First-principles data

At the r2SCAN+rVV10 level, Ba4Si3Br2 in P21/m shows a B_0 of 26 GPa. At the DFT (r2SCAN) level, FeMnCaGe2 in P4/nmm shows a B_0 of 75 GPa. At the DFT (r2SCAN) level, RuSnBa3O7 in Cmcm shows a B_0 of 123 GPa. According to r2SCAN+rVV10, BiHgAs in P3m1 has a B_0 of 30 GPa. At the r2SCAN+U level, VHfI6 in P-31m shows a B_0 of 7 GPa. At the DFT (r2SCAN) level, CrB-type zirconium monosilicide shows a B_0 of 150 GPa. At the r2SCAN+U level, inverse spinel NFO in Imma shows a B_0 of 198 GPa. Experimentally, NiFe2O4 (spinel, Fd-3m) has a bulk modulus of 182 GPa. According to r2SCAN+rVV10, ordered In0.75Al0.25Bi in P-43m has a B_0 of 23 GPa. At the DFT (r2SCAN) level, YLu3 in P6_3/mmc shows a B_0 of 46 GPa. According to DFT (r2SCAN), Mn7SmO12 in Im-3 has a B_0 of 213 GPa. At the r2SCAN+U level, TaCuO3 in C2/m shows a B_0 of 63 GPa. At the DFT (r2SCAN) level, Pb3Zr5O in P6_3/mcm shows a B_0 of 119 GPa.